Simulation summary

| formula | space group | functional | energy of formation [eV per atom] |
|---|---|---|---|
| Cu8MgO16Sr7 | C2/m | HSEsol | -1.79 |